diamond cubic Si (Fd3̄m), aluminum at a substitutional site neighboring gold at a substitutional site, spin magnetic moments of 1 and 0 μB in charge states -1 and -2, respectively by r²SCAN (remark: one charge would lose its carrier to a band) => ΔQ (-1/-2) 2.06 amu^½ Å, largest shift in atomic position between the relaxed -1 and -2 charge states 0.10 Å
monoclinic HfO2 (P21/c), N on O's site next to interstitial H, on the O site with 3 Hf neighbours at a mean 2.08 Å, net spin 1 μB at charge +3 and 0 μB at charge +2, in a metastable form at charge +3 by HISS (remark: it has rearranged away from the named sites; one charge is never the lowest (negative U); the pair isn't bound at some charges) => ΔQ (+3/+2) 2.78 amu^½ Å, largest shift in atomic position between the relaxed +3 and +2 charge states 0.19 Å
β-Si₃N₄ (P6₃/m), nitrogen vacancy, on N bonded to 3 Si at 1.73 Å on average, magnetization 0 μB per cell at charge +1 and 1 μB per cell at charge 0 by HISS => ΔQ (+1/0) 2.41 amu^½ Å, largest shift in atomic position between the relaxed +1 and 0 charge states 0.22 Å
monoclinic Hf1 O4 Zr1 (Pc), platinum replacing hafnium, spin magnetic moments of 0 and 1 μB in charge states 0 and -1, respectively by DD-r²SCAN => ΔQ (0/-1) 4.10 amu^½ Å, largest shift in atomic position between the relaxed 0 and -1 charge states 0.48 Å
monoclinic Ga₂O₃, oxygen divacancy, on O bonded to 3 Ga at 1.91 Å on average and O bonded to 3 Ga at 1.87 Å on average, magnetization 1 μB per cell at charge +1 and 0 μB per cell at charge 0, not the lowest-energy form at charge 0 by HSE (remark: one charge is never the lowest (negative U)) => ΔQ (+1/0) 3.89 amu^½ Å, largest shift in atomic position between the relaxed +1 and 0 charge states 0.29 Å
regular Si–Si bond near the Si(001)/Si₄O₅N₂ interface, d = 1.0 Å into Si from interface 1, site coordinated by 1 O and 3 Si atoms by HSE (remark: one site in one model; one charge is only metastable; this method missed its lab check; includes rebonding) => ΔQ (+2/0) 7.1 amu^½ Å
4H-SiC (P6₃mc), iridium replacing silicon, at a hexagonal (h) Si lattice site, total spin moment 0 μB in the +1 charge state and 1 μB in the 0 charge state by HISS => ΔQ (+1/0) 0.67 amu^½ Å, largest shift in atomic position between the relaxed +1 and 0 charge states 0.09 Å
sapphire (Al₂O₃), iridium replacing aluminum, spin magnetic moments of 2 and 1 μB in charge states -2 and -3, respectively by r²SCAN (remark: one charge is never the lowest (negative U); the spin is unsure) => ΔQ (-2/-3) 11.18 amu^½ Å, largest shift in atomic position between the relaxed -2 and -3 charge states 0.72 Å
wurtzite GaN (P63mc), F on N's site next to a vacancy of Ga, net spin 2 μB at charge +1 and 1 μB at charge 0 by r²SCAN (remark: the spin is unsure) => ΔQ (+1/0) 1.38 amu^½ Å, largest shift in atomic position between the relaxed +1 and 0 charge states 0.07 Å
α-quartz SiO₂ (P3₂21), carbon interstitial, spin magnetic moments of 0 and 1 μB in charge states 0 and -1, respectively by HSE => ΔQ (0/-1) 5.70 amu^½ Å, largest shift in atomic position between the relaxed 0 and -1 charge states 0.63 Å
monoclinic Ga1 In1 O4 Zn1 (P2/m), indium vacancy, ordered cation arrangement, at the In site with 6 O nearest neighbours, mean distance 2.19 Å, net magnetization 1 μB in charge state -2 and 0 μB in charge state -3 by HISS => ΔQ (-2/-3) 3.15 amu^½ Å, largest shift in atomic position between the relaxed -2 and -3 charge states 0.20 Å
wurtzite AlN (P6₃mc), zinc replacing aluminum, spin magnetic moments of 2 and 1 μB in charge states +1 and 0, respectively by HSE => ΔQ (+1/0) 1.29 amu^½ Å, largest shift in atomic position between the relaxed +1 and 0 charge states 0.12 Å
near-interface N vacancy in Si₂N₂O/Si(001), at a depth of 2.6 Å in amorphous Si₂N₂O from interface 2, 3-fold coordinated by Si by HSE (remark: one site in one model; the defect moves or rebonds away from this site; a lower state of another sort isn't counted; this method missed its lab check; includes rebonding) => ΔQ (+1/0) 12.9 amu^½ Å
O vacancy near the interface in HfO₂/SiO₂/Si(001), first SiO₂/a-HfO₂ interface (no. 2), 1.6 Å inside the HfO₂, site coordination 3 Hf by HSE (remark: one site in one model; one charge is only metastable; the glass itself may hold the carrier; the defect moves or rebonds away from this site; a lower structure may be missing; this method missed its lab check; includes rebonding) => ΔQ (+2/0) 19.3 amu^½ Å
interstitial O near the interface of amorphous HfO2 on amorphous InGaZn4O7, 2.8 Å into the amorphous InGaZn4O7 from interface 1, bonded to 1 In + 1 O + 1 Zn at charge +1, bonded to 1 Ga + 3 Zn at charge -2 by HSE (remark: one site in one model; the glass itself may hold the carrier; its depth differs with its charge; this method missed its lab check; includes rebonding) => ΔQ (0/-2) 20.5 amu^½ Å
monoclinic ZrO₂, tungsten replacing zirconium, spin magnetic moments of 2 and 3 μB in charge states 0 and -1, respectively by DD-r²SCAN => ΔQ (0/-1) 3.67 amu^½ Å, largest shift in atomic position between the relaxed 0 and -1 charge states 0.35 Å